Computed values

a free-standing (112) film of 8 cation layers cut from tetragonal (P42/nmc) HfO2 (indexed on a 3.6 × 3.6 × 5.2 Å cell, with 2 × (O replaced by 2 F) on each face per 36 Å² cell) was studied in LDA on r2SCAN+rVV10 geometries (remark: not checked against measurements), where its relative energy of the parent bulk polymorph, referenced to bulk monoclinic P21/c equals 114.6 meV per cation.